## BaPtP2 (P2/m)
HISS+SOC results
theoretical band gap: 0.00 eV

## ordered In0.5Al1.5NAs (#156)
r²SCAN results
lattice constant a: 3.660 Å
lattice constant c: 12.00 Å
density: 4.456 g/cm³
mean distance to the nearest neighbour: 2.074 Å

## MgSnCu3Ag (R3m)
WC results
density of states within about 0.2 eV of the Fermi level: 0.155 states/eV per atom

## HfSn2GeO8 (#35)
GGA-PBEsol results
energy of formation: -2.14 eV per atom

## ordered Ge0.125Si0.875C (#115)
HSE results
theoretical smallest direct gap: 2.216 eV

## InAl2P3 (#9)
GGA-PBEsol results
volume: 21.9 Å³ per atom

## Cd3Sn3Se5Te (P3m1)
r2SCAN+SOC results
remark: doubtful: it includes the strain energy of another functional's geometry
energy of formation: -0.42 eV per atom

## Ca2PtH4 (#139)
GGA-PBEsol results
elastic constant C33: 121.9 GPa
elastic constant C44: 36.53 GPa
Poisson's ratio (Hill average): 0.232
longitudinal speed of sound in a polycrystal: 4.410 km/s
transverse speed of sound in a polycrystal: 2.604 km/s
elastic Debye temperature: 378.8 K

## KY2F7 (#65)
r2SCAN+D3(BJ) results
mean electronic relative permittivity: 2.072
long-wavelength refractive index (mean over directions): 1.439

## Rb4AuBr2Cl (#10)
r²SCAN results
remark: doubtful
hole mass (harmonic mean over directions): 2.360 m_e

## Sr2Hf3O8 (#12)
r²SCAN results
energy of formation: -3.62 eV per atom

## In2Ga2BAs5 (I-4m2)
HISS results
theoretical band gap: 0.97 eV

## tetragonal antiperovskite Li2HOCl
rVV10 results
remark: doubtful
hole mass (harmonic mean over directions): 1.484 m_e

## Sc2CrN3 (#139), at the lattice parameters of Sc2TiN3
HSE results
largest spin moment on one atom: 2.659 μB

## Ga3Al5P8 (P3m1)
r²SCAN results
lowest optical phonon at the zone centre (negative if imaginary): 44.11 cm⁻¹
mean lattice thermal conductivity at 300 K: 47.66 W/(m K)
lattice thermal conductivity across the c axis at 300 K: 55.62 W/(m K)
lattice thermal conductivity along the c axis at 300 K: 31.75 W/(m K)
mean lattice thermal conductivity at 300 K with a single isotope of each element: 48.53 W/(m K)

## Mg2Ge3 (#58)
PET-OMat-S (machine-learned potential) results
energy of formation: 0.03 eV per atom

## Nb3V3C2N4 (P3m1)
GGA-PBEsol results
energy of formation: -0.95 eV per atom

## 3C-SiC (F-43m), +3% biaxial strain in the (111) plane
HSE results
theoretical smallest direct gap: 5.409 eV
lab value: unstrained SiC (3C, F-43m): smallest direct gap 6.0 eV (298 K)

## Mn2FeGa (F-43m), -3% biaxial strain in the (001) plane
LDA results
remark: doubtful
theoretical band gap: 0.00 eV

## BeZnTe2 (P-4m2), +1.6% uniaxial strain along [110]
r²SCAN results
mean transverse strain: -0.495 %

## La2Ag2O5 (#12), at 4 gigapascals
r²SCAN results
longest distance from Ag to its first shell of neighbours: 2.114 Å
change in volume: -3.791 %

## ZnSiN2 (zinc silicon nitride) (#156), uniaxially strained by -0.75% along [11-20]
r²SCAN results
lattice constant a: 3.044 Å
lattice constant c: 5.226 Å
density: 4.833 g/cm³
mean distance to the nearest neighbour: 1.773 Å
shortest distance from Si to its first shell of neighbours: 1.644 Å
longest distance from Si to its first shell of neighbours: 1.644 Å

## Rb4HIBr2 (P2/m)
GGA-PBEsol results
energy of formation: -1.35 eV per atom

## CaLa2SnO6 (#146)
MACE-MPA-0 (machine-learned potential) results
volume: 15.2 Å³ per atom

## AlBN2 (#160), biaxially strained by +1% in the (0001) plane
SOGGA11 results
energy relative to the unstrained cell: 2.793 meV/atom
mean in-plane stress, positive in tension: 5.737 GPa

## Y2CuAu (#225)
GGA-PBEsol results
bulk modulus: 88 GPa

## FeRh2In (#166)
PBEsol+SOC results
remark: not the ground state
density of states within about 0.4 eV of the Fermi level: 0.956 states/eV per atom
largest spin moment on one atom: 3.250 μB
largest orbital moment on one atom, in size: 0.085 μB

## MoVS2Se2 (#156)
BEEF-vdW results
elastic constant C13: 2.99 GPa
elastic constant C33: 16.04 GPa
elastic constant C44: 4.01 GPa
largest spin moment on one atom: 0.937 μB
Poisson's ratio (Hill average): 0.235

## ordered K0.8Li0.2I (#166)
GGA-PBEsol results
elastic constant C13: 11.13 GPa
elastic constant C33: 22.59 GPa
elastic constant C44: 10.63 GPa
Poisson's ratio (Hill average): 0.319
longitudinal speed of sound in a polycrystal: 2.512 km/s
transverse speed of sound in a polycrystal: 1.296 km/s

## CdBr2 (cadmium bromide) (#156)
rVV10 results
volume: 29.4 Å³ per atom

## ordered K0.5Na0.5CaClBr2 (#38)
GGA-PBEsol results
bulk modulus: 21 GPa

## YAgSeS (#156), (3+3) SL
HISS results
theoretical band gap: 3.07 eV